First-principles data

DFT (r2SCAN) run on amorphous InGaZnO₄ (quenching rate = 3 K/ps) containing one interstitial O₂ molecule, at a site beside a void where it rests at charge 0 as a triplet O2 molecule, with O bonded to Zn at 2.25 Å, and O bonded to In at 2.52 Å (remark: a learned potential made the glass; not checked against measurements, and a related check on crystals missed; one site in one model) finished: (0/−2) charge transition level below the CBM = 0.47 eV, (0/−1) charge transition level below the CBM = 0.70 eV, (−1/−2) charge transition level below the CBM = 0.24 eV